Computed values

At the r2SCAN+rVV10 level, HfNb2N3 (Immm) shows a density of states within about 0.2 eV of the Fermi level of 0.284 states/eV per atom.